According to PBEsol ΔSCF on r²SCAN+rVV10 geometries, a Ga atom (in C12H31GaN3; bonded to 3 N, and to O of the surface) of reacted Ga(NEt2)3 (turned into C12H31GaN3 (with H from the slab, on O)) on α-cristobalite SiO2(101) with 4.9 single silanols per nm² (coverage 0.61 per nm²) (remark: not checked against measurements; other products may be lower) has a core-level Ga 2p3/2 binding-energy shift (relative to Ga bonded to 3 N in gaseous Ga(NEt2)3) of 0.47 eV.

At the HSE06-D3(BJ)//r²SCAN+rVV10 level, the reaction In(Me2amd)* + H(Me2amd)(g) → In(Me2amd)2* + H* (on O) (Me2amd = N,N'-dimethylacetamidinate) at a top In atom (originally bonded to 5 O) on pristine bixbyite In2O3(111) surface (1.78 nm² cell) (remark: not checked against measurements; a state may be metastable) shows a reaction energy of the ligand's uptake of -0.13 eV.

At the rev-vdW-DF2 level, B occupying a subsurface interstitial site under the tetragonal MoSi2(110) surface with mixed Mo/Si termination (1.9 B atoms/nm², most stable site 2.15 to 4.3 Å deep) shows a maximum relaxation distance of any host atom of 0.31 Å and a strain energy in the host matrix of 1.73 eV.

According to r²SCAN on HSE06 geometries, substitutional Zr on the La site in A-type lanthana (charge 0, spin 1/2, about Cs symmetry, nucleus: La with 7 O at 2.34 to 2.77 Å, 6.4 Å from the atom with the most spin, mean of 2 alike) (remark: hardly checked against measurements for such a metal; this charge is never the stable one; the isotropic part lacks core polarization) has an isotropic part of the ¹³⁹La hyperfine tensor of 11.9 MHz and an anisotropic HF constant b of ¹³⁹La (defined by A∥ = a + 2b) of -0.28 MHz.